Relaxed structures from a DFT study of interstitial F at the Al core of the 30° Shockley partial in AlP (F-43m)

They can include metastable forms and reference structures, such as a clean host or a free molecule. Learned potentials proposed many of the starting structures, and made any amorphous part.

The defect in the dipole's cell (Al288FP288, charge -2, net moment 1 μB), relaxed in r2SCAN:
577
Lattice="20.7067 -18.9869 0.9243 19.6401 18.9869 -0.847 0 0 15.4947" pbc="T T T"
P 12.067 9.078 -0.363
Al 27.752 9.9 -0.297
P 16.604 5.92 -0.201
P 23.328 5.92 -0.169
Al 18.841 6.705 -0.168
Al 25.553 6.719 -0.224
P 18.822 9.077 -0.179
P 25.529 9.081 -0.222
Al 14.319 9.858 -0.245
Al 21.061 9.87 -0.172
P 14.344 12.239 -0.219
Al 23.307 13.042 -0.161
Al 23.387 3.553 -0.119
P 21.068 12.239 -0.133
Al 16.597 13.023 -0.143
P 16.652 15.397 -0.052
P 23.339 15.408 -0.079
P 12.418 -0.417 0.045
Al 18.907 16.203 -0.026
Al 12.5 -2.782 0.227
Al 25.937 -2.771 0.21
P 28.294 -6.712 0.37
Al 10.349 -5.979 0.423
P 10.326 -3.649 0.411
P 30.56 -3.483 0.354
Al 30.54 -5.887 0.457
P 8.108 -6.741 0.586
Al 5.939 -2.756 0.729
Al 32.833 -2.762 0.78
Al 3.844 0.401 0.947
P 6.022 -0.394 0.95
P 33.044 -0.391 1.145
P 39.758 -0.408 1.054
Al 37.561 0.4 1.105
P 4.093 2.775 1.184
Al 6.391 3.503 1.282
Al 33.335 3.627 1.399
P 6.427 5.899 1.35
P 31.084 2.955 1.533
P 33.357 5.98 1.452
Al 8.687 6.665 1.501
P 11.024 2.709 1.614
P 13.217 5.911 1.646
Al 28.885 6.769 1.603
P 28.875 9.119 1.621
Al 10.941 9.887 1.553
Al 31.022 0.643 1.694
Al 13.255 3.527 1.718
P 26.675 5.932 1.708
Al 15.46 6.698 1.723
P 15.452 9.076 1.702
Al 24.409 9.872 1.723
P 28.966 -0.433 1.807
P 17.806 2.762 1.815
P 24.51 2.758 1.825
Al 20.032 3.549 1.83
Al 26.72 3.566 1.751
P 19.973 5.918 1.775
Al 22.203 6.709 1.766
P 22.177 9.076 1.761
Al 17.696 9.862 1.756
P 17.713 12.236 1.793
P 24.405 12.232 1.761
Al 19.958 13.032 1.812
Al 17.945 0.393 1.946
Al 24.639 0.391 1.935
P 20.003 15.403 1.898
Al 22.25 16.214 1.878
P 9.155 -0.562 1.978
P 15.741 -0.4 1.958
P 22.425 -0.409 1.966
Al 11.251 0.345 1.96
P 18.077 -16.213 2.137
Al 20.321 -15.415 2.106
P 20.329 -3.56 2.094
Al 15.839 -2.767 2.096
Al 22.558 -2.777 2.102
P 20.389 -13.041 2.174
Al 22.637 -12.257 2.189
Al 15.947 -12.228 2.223
P 15.945 -9.865 2.243
P 22.656 -9.88 2.206
Al 18.177 -9.08 2.202
P 18.153 -6.713 2.178
P 24.894 -6.729 2.218
Al 13.675 -5.931 2.234
Al 20.385 -5.93 2.166
P 13.632 -3.571 2.165
P 27.093 -3.565 2.189
Al 29.334 -2.757 2.217
Al 11.476 -9.106 2.349
Al 24.905 -9.108 2.255
P 11.466 -6.761 2.347
Al 27.137 -5.942 2.284
P 29.409 -9.919 2.383
P 31.667 -6.7 2.427
Al 9.222 -2.824 2.366
Al 6.995 -5.951 2.543
Al 33.927 -5.946 2.633
P 6.998 -3.608 2.631
P 33.974 -3.563 2.721
Al 36.25 -2.789 2.816
P 2.717 -0.398 2.871
Al 7.264 0.332 2.933
Al 0.525 0.404 2.929
P 36.428 -0.415 3.021
Al 34.231 0.39 3.127
P 7.53 2.712 3.23
P 34.376 2.77 3.322
Al 32.248 6.759 3.409
F 31.089 0.617 3.472
Al 9.821 3.44 3.496
Al 30.012 3.672 3.54
P 9.819 5.854 3.466
P 30.005 6.015 3.532
P 12.068 9.078 3.511
Al 12.06 6.681 3.56
Al 25.552 6.722 3.649
P 25.528 9.083 3.65
Al 14.318 9.862 3.627
Al 27.753 9.897 3.572
P 14.428 2.757 3.684
P 27.842 2.767 3.686
Al 16.658 3.546 3.735
P 16.604 5.919 3.672
P 23.328 5.92 3.702
Al 18.841 6.704 3.706
P 18.823 9.076 3.694
Al 21.061 9.869 3.702
P 14.34 12.244 3.655
P 21.069 12.238 3.739
Al 16.594 13.026 3.732
Al 23.308 13.041 3.712
Al 27.951 0.394 3.804
P 21.164 2.757 3.777
Al 23.383 3.553 3.754
P 16.645 15.401 3.826
P 23.341 15.407 3.793
Al 18.902 16.205 3.848
P 12.416 -0.418 3.918
P 19.077 -0.401 3.895
P 25.752 -0.413 3.899
Al 14.603 0.385 3.879
Al 21.289 0.388 3.886
P 21.425 -16.208 4.033
Al 23.688 -15.421 4.048
P 16.972 -3.558 4.04
Al 19.191 -2.769 4.018
Al 16.974 -15.417 4.086
P 17.039 -13.043 4.149
P 23.753 -13.043 4.126
Al 19.278 -12.251 4.117
P 19.292 -9.877 4.137
Al 21.532 -9.093 4.139
P 21.515 -6.72 4.112
Al 17.025 -5.924 4.112
Al 23.756 -5.942 4.14
P 23.701 -3.569 4.06
Al 12.499 -2.782 4.101
Al 25.937 -2.779 4.097
Al 26.017 -12.284 4.201
P 26.038 -9.894 4.205
Al 14.825 -9.078 4.188
P 14.802 -6.718 4.167
P 28.297 -6.707 4.246
P 30.565 -3.46 4.235
P 12.6 -9.877 4.273
Al 28.289 -9.105 4.299
Al 10.349 -5.979 4.295
Al 30.542 -5.875 4.333
P 10.324 -3.647 4.284
P 8.108 -6.743 4.457
Al 5.941 -2.755 4.602
Al 32.862 -2.778 4.676
P 6.028 -0.394 4.821
Al 3.85 0.402 4.819
P 39.739 -0.404 4.926
Al 37.534 0.398 4.987
P 33.213 -0.444 5.124
P 4.095 2.775 5.057
Al 31.16 0.636 5.246
Al 6.392 3.503 5.155
P 6.427 5.899 5.223
Al 33.353 3.636 5.298
P 33.364 5.986 5.331
Al 8.688 6.664 5.375
Al 10.94 9.886 5.426
P 11.023 2.709 5.487
P 31.121 2.943 5.494
P 13.216 5.911 5.519
Al 28.88 6.777 5.483
P 28.873 9.125 5.493
Al 13.255 3.527 5.591
Al 26.713 3.568 5.62
P 19.973 5.918 5.648
P 26.673 5.934 5.578
Al 15.459 6.698 5.595
Al 22.204 6.708 5.64
P 15.452 9.075 5.573
P 22.178 9.075 5.634
Al 17.697 9.861 5.629
Al 24.41 9.871 5.597
P 24.405 12.231 5.635
P 17.807 2.762 5.689
P 24.503 2.759 5.694
Al 20.034 3.548 5.705
P 17.715 12.235 5.664
Al 19.959 13.032 5.684
Al 22.251 16.214 5.749
P 15.743 -0.4 5.831
P 22.409 -0.411 5.837
P 29.126 -0.377 5.789
Al 11.252 0.346 5.834
Al 17.948 0.393 5.819
Al 24.616 0.391 5.815
P 20.005 15.402 5.768
P 9.157 -0.563 5.868
P 18.069 -16.214 6.009
Al 20.317 -15.416 5.977
P 20.388 -13.041 6.048
Al 20.384 -5.93 6.04
P 13.633 -3.57 6.038
P 20.326 -3.561 5.968
Al 15.84 -2.767 5.97
Al 22.555 -2.778 5.977
Al 22.637 -12.256 6.062
Al 15.952 -12.224 6.1
P 15.947 -9.863 6.118
P 22.658 -9.878 6.08
Al 18.178 -9.079 6.076
Al 24.908 -9.104 6.129
P 18.153 -6.712 6.051
P 24.9 -6.722 6.092
Al 13.675 -5.931 6.108
P 27.112 -3.547 6.066
Al 29.358 -2.734 6.122
Al 11.476 -9.104 6.224
P 11.466 -6.76 6.22
Al 27.145 -5.93 6.16
Al 9.222 -2.828 6.242
P 29.409 -9.92 6.257
P 31.665 -6.702 6.301
Al 6.995 -5.952 6.415
Al 33.928 -5.954 6.517
P 6.997 -3.609 6.505
P 33.974 -3.579 6.621
Al 36.246 -2.788 6.7
P 2.72 -0.397 6.739
Al 7.261 0.332 6.81
Al 0.528 0.404 6.794
P 36.442 -0.416 6.93
Al 34.253 0.415 7.077
P 7.53 2.712 7.104
P 34.4 2.788 7.216
P 9.818 5.853 7.34
Al 32.242 6.758 7.288
Al 9.821 3.439 7.37
Al 29.984 3.675 7.431
P 29.997 6.02 7.404
Al 12.059 6.68 7.434
P 12.067 9.077 7.384
Al 27.752 9.9 7.445
P 16.604 5.92 7.545
Al 25.554 6.718 7.526
P 25.529 9.081 7.523
Al 14.319 9.854 7.502
P 14.347 12.233 7.53
P 14.427 2.757 7.557
P 27.815 2.786 7.559
Al 16.657 3.546 7.608
Al 23.388 3.552 7.631
P 23.328 5.92 7.577
Al 18.841 6.705 7.579
P 18.822 9.076 7.568
Al 21.061 9.87 7.575
P 21.068 12.239 7.613
Al 16.598 13.02 7.605
Al 23.307 13.042 7.586
Al 27.944 0.424 7.679
P 21.168 2.757 7.652
P 16.656 15.392 7.697
P 23.339 15.408 7.667
Al 18.91 16.202 7.721
P 12.418 -0.417 7.791
P 19.077 -0.401 7.771
P 25.745 -0.404 7.754
Al 14.604 0.385 7.752
Al 21.29 0.388 7.764
P 21.424 -16.208 7.904
Al 23.688 -15.422 7.92
P 16.971 -3.558 7.914
P 23.703 -3.566 7.932
Al 19.191 -2.769 7.892
Al 16.99 -15.409 7.968
P 17.045 -13.036 8.026
P 23.752 -13.043 7.998
Al 19.282 -12.247 7.993
P 19.294 -9.874 8.011
Al 21.534 -9.091 8.013
P 14.801 -6.717 8.041
P 21.516 -6.718 7.985
Al 17.025 -5.924 7.986
Al 23.757 -5.939 8.014
Al 12.5 -2.782 7.973
Al 25.938 -2.769 7.969
Al 26.016 -12.285 8.074
P 12.598 -9.877 8.148
P 26.037 -9.896 8.078
Al 14.824 -9.078 8.063
P 28.295 -6.712 8.12
P 30.561 -3.481 8.118
Al 28.287 -9.107 8.172
Al 10.349 -5.979 8.169
Al 30.54 -5.884 8.209
P 10.326 -3.649 8.158
P 8.108 -6.741 8.33
Al 5.939 -2.756 8.476
Al 32.834 -2.732 8.547
P 6.022 -0.394 8.696
Al 3.845 0.401 8.693
P 39.772 -0.41 8.801
P 32.995 -0.369 8.927
Al 37.578 0.397 8.859
P 4.093 2.775 8.93
Al 6.391 3.503 9.029
P 6.427 5.899 9.097
Al 33.316 3.624 9.174
P 33.356 5.98 9.207
Al 8.687 6.665 9.248
P 31.087 2.926 9.324
Al 10.941 9.885 9.3
P 11.024 2.708 9.361
P 13.217 5.911 9.393
Al 28.879 6.784 9.355
P 15.453 9.073 9.449
P 28.872 9.131 9.367
Al 13.255 3.527 9.465
Al 26.722 3.566 9.515
P 19.972 5.918 9.521
P 26.673 5.934 9.457
Al 15.46 6.696 9.47
Al 22.203 6.71 9.513
P 22.177 9.076 9.507
Al 17.697 9.861 9.504
Al 24.409 9.873 9.469
P 17.715 12.234 9.541
P 24.405 12.233 9.508
P 29.003 -0.422 9.605
P 17.805 2.762 9.562
P 24.509 2.759 9.574
Al 20.031 3.549 9.577
Al 19.959 13.031 9.56
P 20.005 15.401 9.646
Al 22.252 16.213 9.626
P 9.155 -0.562 9.725
P 15.741 -0.399 9.705
P 22.42 -0.408 9.712
Al 11.251 0.345 9.707
Al 17.945 0.393 9.692
Al 24.633 0.391 9.689
P 20.327 -3.56 9.841
Al 15.839 -2.766 9.844
P 18.085 -16.214 9.886
Al 20.325 -15.415 9.853
P 20.391 -13.041 9.922
Al 22.638 -12.256 9.936
Al 18.177 -9.08 9.95
P 18.153 -6.713 9.925
Al 20.385 -5.929 9.914
P 13.632 -3.569 9.912
P 27.092 -3.564 9.94
Al 22.557 -2.776 9.85
Al 31.056 0.651 9.918
Al 15.944 -12.229 9.974
P 15.945 -9.865 9.991
P 22.656 -9.88 9.954
Al 24.905 -9.108 10.003
P 24.893 -6.729 9.966
Al 13.675 -5.93 9.982
Al 27.136 -5.939 10.033
Al 29.329 -2.741 9.981
P 29.41 -9.92 10.131
Al 11.475 -9.102 10.098
P 11.466 -6.758 10.094
Al 9.222 -2.824 10.113
P 31.668 -6.703 10.175
Al 6.995 -5.95 10.289
Al 33.929 -5.947 10.378
P 6.998 -3.607 10.378
P 33.982 -3.57 10.465
Al 36.254 -2.787 10.563
P 2.723 -0.399 10.619
Al 7.264 0.331 10.681
Al 0.531 0.403 10.678
P 36.448 -0.417 10.766
Al 34.237 0.364 10.857
P 7.53 2.712 10.977
P 34.389 2.753 11.069
Al 9.82 3.44 11.243
P 9.819 5.853 11.213
Al 32.24 6.766 11.157
Al 30.027 3.695 11.292
P 29.994 6.039 11.28
Al 12.06 6.68 11.307
P 12.068 9.076 11.258
Al 27.751 9.903 11.319
P 14.428 2.757 11.432
P 27.853 2.764 11.436
P 16.604 5.919 11.42
P 23.326 5.922 11.449
Al 25.55 6.725 11.396
P 18.824 9.075 11.443
P 25.527 9.086 11.397
Al 14.318 9.86 11.375
Al 21.062 9.869 11.449
P 14.342 12.241 11.4
P 21.162 2.757 11.524
Al 16.658 3.545 11.482
Al 23.38 3.554 11.501
Al 18.842 6.704 11.453
P 21.07 12.238 11.488
Al 16.595 13.024 11.479
Al 23.308 13.041 11.46
P 23.341 15.407 11.542
P 19.073 -0.401 11.642
P 25.741 -0.407 11.647
Al 14.604 0.385 11.627
Al 21.284 0.388 11.631
Al 27.958 0.378 11.569
P 16.649 15.398 11.572
Al 18.904 16.204 11.596
P 12.417 -0.417 11.665
P 21.428 -16.208 11.781
Al 16.975 -15.42 11.833
Al 23.69 -15.422 11.796
P 16.971 -3.558 11.788
P 23.699 -3.569 11.808
Al 12.5 -2.781 11.848
Al 19.19 -2.769 11.765
Al 25.933 -2.77 11.843
P 17.042 -13.045 11.896
P 23.754 -13.043 11.873
Al 19.279 -12.251 11.865
Al 26.017 -12.284 11.949
P 19.292 -9.878 11.884
Al 14.825 -9.076 11.935
Al 21.532 -9.093 11.886
P 14.802 -6.715 11.915
P 21.515 -6.72 11.859
Al 17.025 -5.923 11.86
Al 23.755 -5.941 11.888
P 12.6 -9.871 12.021
P 26.038 -9.894 11.952
Al 28.289 -9.105 12.046
P 28.298 -6.708 11.992
Al 10.349 -5.976 12.043
P 10.324 -3.646 12.031
P 30.569 -3.467 11.979
Al 30.542 -5.874 12.078
P 8.107 -6.738 12.204
Al 5.941 -2.756 12.35
Al 32.862 -2.76 12.402
Al 31.115 0.651 12.512
P 6.029 -0.395 12.57
Al 3.851 0.401 12.569
P 39.747 -0.406 12.675
Al 37.543 0.396 12.729
P 33.173 -0.432 12.818
P 4.095 2.775 12.805
Al 6.392 3.503 12.903
Al 33.337 3.629 13.022
P 6.427 5.898 12.971
P 33.364 5.983 13.071
Al 8.688 6.664 13.122
P 11.024 2.709 13.235
P 31.127 2.906 13.201
Al 28.875 6.791 13.225
P 28.87 9.136 13.243
Al 10.941 9.885 13.172
Al 13.255 3.527 13.339
P 13.216 5.912 13.267
P 26.67 5.937 13.324
Al 15.459 6.698 13.343
P 15.452 9.076 13.322
Al 24.41 9.872 13.345
P 17.807 2.762 13.437
P 24.5 2.761 13.44
Al 26.712 3.57 13.351
P 19.973 5.918 13.397
Al 22.204 6.709 13.388
P 22.178 9.075 13.382
Al 17.697 9.862 13.377
P 17.714 12.235 13.413
P 24.405 12.232 13.383
Al 19.959 13.032 13.432
P 29.176 -0.357 13.506
Al 20.033 3.548 13.453
P 20.005 15.402 13.517
Al 22.251 16.214 13.498
P 9.158 -0.563 13.615
P 15.743 -0.399 13.579
P 22.398 -0.412 13.584
Al 11.253 0.346 13.582
Al 17.948 0.393 13.567
Al 24.602 0.392 13.552
Al 20.32 -15.416 13.725
P 20.324 -3.562 13.715
Al 15.84 -2.766 13.717
Al 22.552 -2.778 13.723
P 18.076 -16.216 13.754
P 20.39 -13.041 13.795
Al 22.638 -12.255 13.809
Al 15.949 -12.226 13.843
P 22.658 -9.878 13.827
Al 18.177 -9.079 13.823
P 18.153 -6.713 13.799
P 24.901 -6.721 13.839
Al 20.383 -5.93 13.787
P 13.633 -3.569 13.786
P 27.116 -3.543 13.808
Al 29.357 -2.705 13.843
P 15.947 -9.863 13.864
Al 24.908 -9.103 13.876
Al 13.676 -5.93 13.856
Al 27.146 -5.925 13.904
P 29.41 -9.921 14.004
Al 11.475 -9.101 13.971
P 11.466 -6.757 13.968
P 31.666 -6.704 14.045
Al 9.222 -2.828 13.99
Al 6.995 -5.952 14.165
Al 33.927 -5.952 14.257
P 6.997 -3.609 14.254
P 33.975 -3.575 14.35
Al 36.246 -2.785 14.441
P 2.719 -0.398 14.489
Al 0.526 0.403 14.545
Al 7.262 0.332 14.559
P 36.433 -0.413 14.664
Al 34.237 0.416 14.747
P 7.53 2.712 14.852
P 34.4 2.785 14.94
Al 32.242 6.757 15.022
Al 9.821 3.44 15.118
Al 29.984 3.673 15.107
P 9.818 5.853 15.087
P 29.997 6.018 15.138
Al 12.059 6.681 15.182
P 14.427 2.757 15.305
P 27.814 2.788 15.293
Al 27.927 0.423 15.35
P 21.167 2.757 15.4
Al 16.657 3.546 15.356
P 19.076 -0.401 15.521
P 25.735 -0.407 15.487
Al 14.604 0.385 15.5
Al 21.288 0.388 15.513
Al 19.19 -2.769 15.64
P 21.424 -16.208 15.653
Al 16.989 -15.41 15.707
Al 23.688 -15.422 15.669
P 23.752 -13.043 15.746
Al 19.281 -12.247 15.738
P 21.516 -6.719 15.732
Al 17.024 -5.924 15.733
P 16.971 -3.558 15.662
P 23.702 -3.567 15.678
P 17.044 -13.038 15.769
Al 26.016 -12.285 15.822
P 19.294 -9.875 15.758
P 26.037 -9.895 15.825
Al 14.824 -9.079 15.808
Al 21.534 -9.091 15.76
P 14.801 -6.718 15.788
Al 23.757 -5.94 15.759
P 12.598 -9.879 15.893
Al 28.287 -9.108 15.918
